Computed values

PBE+U gives NiRbP3O9 (space group P-6c2, hexagonal) a lattice constant a of 6.776 Å and a lattice constant c of 9.914 Å.